Task: estimate the SevenNet-l3i5 (machine-learned potential) result for the V_B (q = 0) defect in potassium metaborate (space group #167) (vs. pure elements, 48 atoms/cell).
Answer: defect formation energy 8.46 eV